DFT results

1. orthorhombic Mg₂ZnS₃ (Cmc2₁, orthorhombic): r²SCAN mass density 2.69 g cm⁻³, decomposition energy ΔEd (compound minus competing phases) 24 meV/atom, cohesive energy 3.71 eV per atom
2. Pd2IrSbTe2 (Pnma): GGA-PBEsol mass density 10.54 g cm⁻³, decomposition energy ΔEd (compound minus competing phases) 99 meV/atom, electronic DOS g(EF) 0.46 per eV per atom
3. triclinic NbSe₂Br₂ (P1̄, triclinic): r2SCAN+rVV10 mass density 5.23 g cm⁻³, decomposition energy ΔEd (compound minus competing phases) -17 meV/atom, cohesive energy 3.93 eV per atom
4. LiScC (F-43m): r²SCAN mass density 2.84 g cm⁻³, decomposition energy ΔEd (compound minus competing phases) 27 meV/atom, cohesive energy 4.78 eV per atom
5. triclinic Ni₈CrNb₁₅O₄₈ (P1, triclinic): r2SCAN+U mass density 5.59 g cm⁻³, decomposition energy ΔEd (compound minus competing phases) 28 meV/atom
6. tetragonal TaVO₄ (I4₁md, tetragonal): r²SCAN mass density 7.42 g cm⁻³, decomposition energy ΔEd (compound minus competing phases) -35 meV/atom, cohesive energy 6.94 eV per atom
7. orthorhombic Cu₂₄Ge₇Se (Imm2, orthorhombic): r²SCAN mass density 8.75 g cm⁻³, decomposition energy ΔEd (compound minus competing phases) 52 meV/atom, cohesive energy 3.82 eV per atom, electronic DOS g(EF) 0.24 per eV per atom
8. half-Heusler TaCoSn (F4̄3m, cubic): GGA-PBEsol mass density 11.65 g cm⁻³, decomposition energy ΔEd (compound minus competing phases) -130 meV/atom
9. hexagonal NaPbNi₂Te₂ (P6₃/mmc, hexagonal): r²SCAN mass density 7.47 g cm⁻³, decomposition energy ΔEd (compound minus competing phases) 110 meV/atom, cohesive energy 3.33 eV per atom, electronic DOS g(EF) 0.42 per eV per atom
10. orthorhombic Sr₅Mg₂₄Si₁₈ (Cmmm, orthorhombic): DFT-LDA mass density 2.52 g cm⁻³, decomposition energy ΔEd (compound minus competing phases) 34 meV/atom, electronic DOS g(EF) 0.25 per eV per atom
11. orthorhombic Cs₂HfO₃ (Pnma, orthorhombic): r2SCAN+rVV10 mass density 5.53 g cm⁻³, decomposition energy ΔEd (compound minus competing phases) 136 meV/atom, cohesive energy 5.42 eV per atom
12. orthorhombic Na₂BiSbSe₄ (Imma, orthorhombic): r2SCAN+rVV10 mass density 5.58 g cm⁻³, decomposition energy ΔEd (compound minus competing phases) 15 meV/atom, cohesive energy 3.09 eV per atom
13. monoclinic Mg₈Mo₁₆O₃₁F (Cm, monoclinic): r2SCAN+U mass density 5.47 g cm⁻³, decomposition energy ΔEd (compound minus competing phases) 41 meV/atom
14. rhombohedral Cu₁₅Sn₁₆Br (R3̄m, rhombohedral): r2SCAN+rVV10 mass density 7.95 g cm⁻³, decomposition energy ΔEd (compound minus competing phases) 39 meV/atom, cohesive energy 3.73 eV per atom, electronic DOS g(EF) 0.33 per eV per atom
15. orthorhombic Cs₂Rh₄SiAs₃ (Amm2, orthorhombic): r²SCAN mass density 6.40 g cm⁻³, decomposition energy ΔEd (compound minus competing phases) 26 meV/atom, cohesive energy 4.35 eV per atom, electronic DOS g(EF) 0.17 per eV per atom
16. tetragonal Fe₄NiAu₂ (I4/mmm, tetragonal): r²SCAN mass density 11.87 g cm⁻³, decomposition energy ΔEd (compound minus competing phases) 73 meV/atom, cohesive energy 4.28 eV per atom, electronic DOS g(EF) 0.79 per eV per atom